Simulation summary

According to CCSD(T) with measured sublimation enthalpies and rev-vdW-DF2's formation energy of the solid, the reaction Sc(MeCp)3(g) + SiH3N(CH3)2(g) → ScSi(s) + 3 cyclo[C(CH2)CHCHCHCH](g) + CH3NCH2(g) + 7/2 H2(g) has a reaction enthalpy at 298 K of 6.62 eV. At the ωB97M-V with measured sublimation enthalpies level, the reaction Rh(MeCp)(chd)(g) + 12 HCOOH(g) → Rh(s) + C6H6(g) + 18 CO(g) + 21/2 H2(g) + 6 H2O(g) (chd: 1,3-cyclohexadiene) (remark: this method missed its lab check) shows a reaction enthalpy at 298 K of 10.70 eV. According to CCSD(T) with measured sublimation enthalpies, the reaction 4 Zn(C2H5)2(g) + WOF4(g) → W(s) + 4 Zn(C2H5)F(g) + 7/2 C2H4(g) + CO(g) + 3 H2(g) has a reaction enthalpy at 298 K of 3.87 eV. At the CCSD(T) with measured sublimation enthalpies and rev-vdW-DF2's formation energy of the solid level, the reaction Ni(acac)2(g) + 2 SiH2Cl2(g) → NiSi(s) + 2 Hacac(g) + SiCl2(g) + 2 HCl(g) (Hacac: acetylacetone (enol), acac: acetylacetonate) shows a reaction enthalpy at 298 K of 1.69 eV. At the ωB97M-V with measured sublimation enthalpies level, the reaction Cu(P(CH3)3)Cp(g) + 5/18 Al(C2H5)3(g) → Cu(s) + 5/18 Al(C2H5)2Cp(g) + 5/6 CpH(g) + P(CH3)3(g) (remark: this method missed its lab check) shows a reaction enthalpy at 298 K of -0.12 eV. According to ωB97M-V with measured sublimation enthalpies, the reaction Ni(EtCp)2(g) + 14 H2O2(g) → Ni(s) + 14 CO2(g) + 23 H2(g) (remark: this method missed its lab check) has a reaction enthalpy at 298 K of -38.49 eV. At the CCSD(T) with measured sublimation enthalpies level, the net reaction Ru(CH2CHCHCH2)(CO)3(gas) + 4 HCHO(gas) → Ru(solid) + 2 C2H2(gas) + 7 CO(gas) + 5 H2(gas) shows a reaction enthalpy at 298 K of 5.32 eV. According to CCSD(T) with measured sublimation enthalpies and rev-vdW-DF2's formation energy of the solid, the reaction 5 TiI4(g) + 30 SiH2Cl2(g) → Ti5Si3(s) + 20 SiCl3I(g) + 16 H2(g) + 7 SiH4(g) has a reaction enthalpy at 298 K of 1.27 eV. According to ωB97M(2) with measured sublimation enthalpies and rev-vdW-DF2's formation energy of the solid, the reaction 3 Ni(tmeda)Cl2(g) + 1/2 [AlCl3]2(g) + 9/2 H2(g) → Ni3Al(s) + 3 tmeda(g) + 9 HCl(g) (tmeda: tetramethylethylenediamine) (remark: the same calculation in ωB97M-V missed its lab check) has a reaction enthalpy at 298 K of 6.38 eV. At the ωB97M-V with measured sublimation enthalpies and rev-vdW-DF2's formation energy of the solid level, the reaction Cu(hfac)(cod)(g) + Al(CH3CH(CH2)CH3)3(g) → CuAl(s) + cod(g) + 1/3 CH3C(CH2)CH3(g) + 14/3 CH2CCH2(g) + 5/3 CO(g) + 1/3 H2O(g) + 6 HF(g) (cod: 1,5-cyclooctadiene, hfac: hexafluoroacetylacetonate) (remark: this method missed its lab check) shows a reaction enthalpy at 298 K of 8.59 eV. According to ωB97M-V with measured sublimation enthalpies, the balanced reaction PtF6(g) + 3 CH3CH2OH(g) ⟶ Pt(s) + 6 HF(g) + 3 CH3CHO(g) (remark: this method missed its lab check) has a reaction enthalpy at 298 K of -9.00 eV. According to ωB97M-V with measured sublimation enthalpies and rev-vdW-DF2's formation energy of the solid, the reaction Al(CH3CH(CH2)CH3)3(g) + RuCp2(g) → RuAl(s) + 23/8 CH3C(CH2)CH3(g) + 7/2 CH3CCH(g) (remark: this method missed its lab check) has a reaction enthalpy at 298 K of 5.06 eV. At the ωB97M(2) with measured sublimation enthalpies and rev-vdW-DF2's formation energy of the solid level, the reaction 2 NiCp(NO)(g) + 3/2 [AlCl3]2(g) + 15/2 H2(g) → Ni2Al3(s) + 2 CpH(g) + N2(g) + 9 HCl(g) + 2 H2O(g) (remark: the same calculation in ωB97M-V missed its lab check) shows a reaction enthalpy at 298 K of 3.89 eV. According to ωB97M-V with measured sublimation enthalpies and rev-vdW-DF2's formation energy of the solid, the growth of solid Mo5Si3 from vapor-phase reactants (5 Mo(CO)6 + 9 SiH2Cl2 → Mo5Si3 + 6 SiHCl3↑ + 30 CO↑ + 6 H2↑) (remark: this method missed its lab check) has a reaction enthalpy at 298 K of 7.01 eV. At the ωB97M-V with measured sublimation enthalpies and rev-vdW-DF2's formation energy of the solid level, the reaction Ti(CH3)2Cp2(g) + 2/3 Si3H8(g) → TiSi2(s) + 4 CH3CCH(g) + 8/3 H2(g) (remark: this method missed its lab check) shows a reaction enthalpy at 298 K of 4.62 eV. According to CCSD(T) with measured sublimation enthalpies, the reaction MoF6(g) + 2 Al(CH3)3(g) → Mo(s) + 2 AlF3(g) + 3 C2H6(g) has a reaction enthalpy at 298 K of -10.41 eV.